Calculated properties

| crystal | space group | case | functional | remark | minimum incident H ion energy to transfer the threshold displacement energy (any surviving defect) [eV] | minimum incident He ion energy to transfer the threshold displacement energy (any surviving defect) [eV] | minimum incident B ion energy to transfer the threshold displacement energy (any surviving defect) [eV] | minimum incident F ion energy to transfer the threshold displacement energy (any surviving defect) [eV] | minimum incident Ar ion energy to transfer the threshold displacement energy (any surviving defect) [eV] | minimum incident As ion energy to transfer the threshold displacement energy (any surviving defect) [eV] |
|---|---|---|---|---|---|---|---|---|---|---|
| InP | F-43m | recoil event initiated on the phosphorus sublattice, primary knock-on atom with 4 bonds to In, directed along [-0.2 -1 -0.57], 29° from head-on with a bonded neighbor, aimed 1.2 Å wide of the In atom 2.2 Å ahead, 144-atom system at 0 K | r2SCAN molecular dynamics | not checked against measurements; from the kinematics of one head-on collision with a free atom | 112 | 33.8 | 17.9 | 14.5 | 13.9 | 16.6 |
| AlSb | F-43m | recoil event initiated on the antimony sublattice, 144-atom cell, T = 0 K, struck atom bound to 4 Al atoms, initial momentum tilted about 3° from [-1-1-1] and 3° from the direction of a bonding partner, Al atom 2.7 Å forward along the recoil axis at a lateral offset of 0.1 Å | r2SCAN molecular dynamics | not checked against measurements; the damage lies in a narrow window, as a stronger kick left none; from the kinematics of one head-on collision with a free atom | 319 | 84.4 | 34.7 | 22.3 | 14.0 | 11.0 |
| GaP | F-43m | recoil event initiated on the phosphorus sublattice, primary knock-on atom with 4 bonds to Ga, directed along [0.17 -1 0.01], 48° from head-on with a bonded neighbor, aimed 1.6 Å wide of the Ga atom 4.2 Å ahead, 144-atom system at 0 K | r2SCAN molecular dynamics | not checked against measurements; from the kinematics of one head-on collision with a free atom | 134 | 40.5 | 21.4 | 17.4 | 16.7 | 19.8 |
| WSe2 | - | recoiling W atom, 2H polytype, bonded to 6 Se, 150-atom cell at 0 K, at r2SCAN+rVV10's lattice, kicked along [0.69 0.31 -1 -0.51], 31° from pointing at a bonded neighbour, on a line that passes 1.3 Å from the Se atom 2.2 Å ahead | r2SCAN molecular dynamics | not checked against measurements; from the kinematics of one head-on collision with a free atom | 1200 | 312 | 124 | 76.6 | 44.3 | 31.6 |
| HfO2 | - | recoil event initiated on the hafnium sublattice, baddeleyite, monoclinic angle β = 99°, a < b < c, 7 O nearest neighbours, 192-atom box at 0 K, PKA kicked along [-0.6 -0.44 1], 25° off the direction to a bonded neighbour, path passing 0.9 Å from the O atom 2.0 Å in front | r2SCAN molecular dynamics | this method missed its lab check in oxides; may be off, as a trajectory didn't conserve energy well; the damage lies in a narrow window, as a stronger kick left none; from the kinematics of one head-on collision with a free atom | 734 | 191 | 76.1 | 47.2 | 27.4 | 19.7 |